DFT results

Calculations on Ag1 Al1 Cd1 S4 Zn1 [I-4] with HSE06 yield a calculated minimum vertical gap between the valence and conduction bands of 2.82 eV.

Calculations on Al1 Lu1 S2 Te1 [R-3m] with HSE06+D3 yield a calculated minimum vertical gap between the valence and conduction bands of 2.89 eV and a density of 5.11 g/cm3.

Calculations on B2 Ca1 O8 Si2 [P-1] with HSE06 yield a calculated minimum vertical gap between the valence and conduction bands of 8.40 eV.

Calculations on Ba1 Te3 [P-421m] with HSE06 yield a calculated minimum vertical gap between the valence and conduction bands of 1.60 eV and a calculated energy gap including spin-orbit interaction of 1.40 eV.

With HSE06, we obtain for Be1 Sb2 Sr4 Te2 [Pccm] a calculated minimum vertical gap between the valence and conduction bands of 0.96 eV.

Calculations on GaVO3(OH)2 [P-1] with r²SCAN+rVV10 yield a calculated minimum vertical gap between the valence and conduction bands of 3.74 eV.

Calculations on Ca1 Mg1 S2 [Pmma] with HSE06 yield a calculated minimum vertical gap between the valence and conduction bands of 3.85 eV.

With r²SCAN, we obtain for Ba3 Hf1 N6 Ti2 [Cmce] a calculated minimum vertical gap between the valence and conduction bands of 1.47 eV.

With HSE06, we obtain for Cu1 F1 O3 S1 [C2/m] a calculated minimum vertical gap between the valence and conduction bands of 3.24 eV.

Calculations on ordered CsLiSe0.5S0.5 [C2/m] with HSE06 yield a calculated minimum vertical gap between the valence and conduction bands of 2.51 eV, a calculated energy gap including spin-orbit interaction of 2.47 eV, a density of 3.21 g/cm3 and an energy above the convex hull of competing phases of 196 meV atom⁻¹.

Calculations on SiOS [C2] with HSE06 yield a calculated minimum vertical gap between the valence and conduction bands of 5.58 eV.

With HSE06, we obtain for Bi4 O4 Se3 [Amm2] a calculated minimum vertical gap between the valence and conduction bands of 1.63 eV.

With HSE06, we obtain for Be2SbI [Pna21] a calculated minimum vertical gap between the valence and conduction bands of 2.60 eV.

With HSE06+D3, we obtain for AuSbP2F12 [Cmce] a calculated minimum vertical gap between the valence and conduction bands of 5.39 eV, a calculated energy gap including spin-orbit interaction of 5.22 eV, a density of 3.89 g/cm3 and an energy above the convex hull of competing phases of 142 meV atom⁻¹.

Calculations on Os1 Te2 [Pa-3] with HSE06 yield a calculated minimum vertical gap between the valence and conduction bands of 0.52 eV and a calculated energy gap including spin-orbit interaction of 0.29 eV.

With r²SCAN+rVV10, we obtain for Cu3 Hf5 In3 Pt2 Sn2 [R3m] a calculated minimum vertical gap between the valence and conduction bands of 0.88 eV.